Simulation summary

With HSE, we obtain for Y on a Hf site at the (011) twin boundary of monoclinic HfO2 (charge -1, one solute atom per 1.13 nm²) (remark: not checked against measurements; no finite-size charge correction; the two grains differ in potential) a segregation energy from a substitutional site in bulk HfO2 (negative if bound) (most stable site) of -0.94 eV.